Crystal	Symmetry	Theory	Result
Hf6MnGe2	P-62m	r²SCAN	worst-axis ρ_0λ 58.3 ×10⁻¹⁶ Ω m²; spin polarisation of the current 27 %
Ir5 Ta1 Ti4	P4/mmm, tetragonal	r²SCAN	worst-axis ρ_0λ 13.0 ×10⁻¹⁶ Ω m²
Au2 Co1 Zn5	I4/mmm, tetragonal	r²SCAN	worst-axis ρ_0λ 22.1 ×10⁻¹⁶ Ω m²
Ba4RhAu2	C2/m	r²SCAN	worst-axis ρ_0λ 35.4 ×10⁻¹⁶ Ω m²; spin polarisation of the current 3 %
Ag1 Ba2 Ga3 In4	P-4m2, tetragonal	r²SCAN	worst-axis ρ_0λ 45.8 ×10⁻¹⁶ Ω m²
BaCa6Mg2	C2/m	r²SCAN	worst-axis ρ_0λ 24.9 ×10⁻¹⁶ Ω m²; spin polarisation of the current -15 %
Al2 Hf1 Pd9	P4/mmm, tetragonal	r²SCAN	worst-axis ρ_0λ 20.0 ×10⁻¹⁶ Ω m²
Ga9 Hf2 Y1	P4/mmm, tetragonal	r²SCAN	worst-axis ρ_0λ 13.9 ×10⁻¹⁶ Ω m²
Ag2Nb3TeS6	Amm2	r²SCAN	worst-axis ρ_0λ 51.5 ×10⁻¹⁶ Ω m²
Ir2 Mn1 Y2	Immm, orthorhombic	r²SCAN	worst-axis ρ_0λ 24.2 ×10⁻¹⁶ Ω m²
Ag1 Au5 Sn6	C2/m, monoclinic	r²SCAN	worst-axis ρ_0λ 11.3 ×10⁻¹⁶ Ω m²
Co5 Ir1	P-62m, hexagonal	r²SCAN	worst-axis ρ_0λ 9.25 ×10⁻¹⁶ Ω m²; spin polarisation of the current 27 %
Ag2 Mg3 Zn1	Cmmm, orthorhombic	r²SCAN	worst-axis ρ_0λ 11.0 ×10⁻¹⁶ Ω m²
Cu4 Ni1 Zn5	P4/mmm, tetragonal	r²SCAN	worst-axis ρ_0λ 9.49 ×10⁻¹⁶ Ω m²
Ca2 Ga5 Rh3	Ibam, orthorhombic	r²SCAN	worst-axis ρ_0λ 27.2 ×10⁻¹⁶ Ω m²
Ta2MoRh	P4/mmm	r²SCAN	worst-axis ρ_0λ 11.2 ×10⁻¹⁶ Ω m²